{"compound": "unsupported 6-cation-layer (100) slab cleaved from ferroelectric o-Hf0.5Zr0.5O2 (Pca21)", "system": "c-axis polar, Hf and Zr planes alternating, 1×2 supercell, no adsorbates, 2 Dy replacing Hf plus 1 O vacancy per 51 Å² cell, dopants in the mid-film layers", "method": "r²SCAN+rVV10", "remark": "not checked against measurements; the doped film is only metastable; includes a rearrangement of a face", "solution energy (taking up bixbyite Dy2O3 and giving off monoclinic HfO2) [eV per Dy]": 0.595}